DFT results

Compound	Symmetry	Method	Spin moment of W [μB]
monoclinic tungsten(IV) oxide	-	DFT (PBE)	0.00
tungsten(IV) telluride (WTe<sub>2</sub>)	Pmn2<sub>1</sub>	vdW-DF-cx	0.00
purple tungsten oxide (W<sub>18</sub>O<sub>49</sub>)	P2/m	DFT-LDA	0.00
tungsten(IV) chloride (WCl<sub>4</sub>)	C2/m	r2SCAN meta-GGA	0.00
W10O29	P2/m	DFT (PBE)	0.00